First-principles data

Ba2ZrSnO6 (No. 123), biaxial ε∥ = +1.2%, (001) plane by PBEsol => strain along the (001) plane normal -0.639 %
TiMoC (I-4m2), -0.5% biaxial strain in the (001) plane by PBE => strain along the (001) plane normal 0.455 %
Sc2TaNbO8 (No. 82), biaxial ε∥ = -2%, (001) plane by r2SCAN => strain along the (001) plane normal 1.244 %
BaCu3Ga4 (P4/mmm), +0.5% biaxial strain in the (001) plane by PBE => strain along the (001) plane normal -0.474 %
tetragonal PbTiO3 (P4mm), +0.8% biaxial strain in the (001) plane by PBEsol => strain along the (001) plane normal -1.980 %
Mg2SSe (P-4m2), +2.4% biaxial strain in the (001) plane by PBE => strain along the (001) plane normal -3.492 %
Mg2ZnO3 (I4/mmm), -0.8% biaxial strain in the (001) plane by PBEsol => strain along the (001) plane normal 0.647 %
ZrO2 (P42/nmc), +1.5% biaxial strain in the (001) plane by PBE => strain along the (001) plane normal -0.566 %
Ba2SrTi3O9 (No. 99), biaxial ε∥ = +0.8%, (001) plane by LDA => strain along the (001) plane normal -0.716 %
La2RuAlO6 (No. 87), biaxial ε∥ = +1%, (001) plane by PBEsol => strain along the (001) plane normal -0.761 %
alpha-cristobalite silica, biaxial ε∥ = +2.4%, (001) plane by PBE => strain along the (001) plane normal 0.744 %
NiCu2Al (No. 10), biaxial ε∥ = +1%, (001) plane by PBE (remark: doubtful) => strain along the (001) plane normal -0.673 %
In2AlSbAs2 (No. 119), biaxial ε∥ = -2%, (001) plane by PBE => strain along the (001) plane normal 2.088 %
TiV4Si3 (No. 140), biaxial ε∥ = -2.4%, (001) plane by r2SCAN => strain along the (001) plane normal 1.935 %
Cs2RbTaO8 (No. 121), biaxial ε∥ = +1%, (001) plane by LDA => strain along the (001) plane normal -0.680 %
CdZn4Se5 (No. 119), biaxial ε∥ = -2.4%, (001) plane by PBE => strain along the (001) plane normal 2.794 %